Calculated properties

Experimentally, BeF2 (amorphous) has a refractive index of 1.275 (at 589 nm). At the PBEsol level, alpha-quartz-type BeF2 shows a lowest optical phonon frequency at Γ (imaginary shown as negative) of 87.49 cm^-1, a mean clamped-ion dielectric constant of 1.832, a static refractive index n(0) averaged over directions of 1.353 and an extraordinary minus ordinary refractive index of 0.003.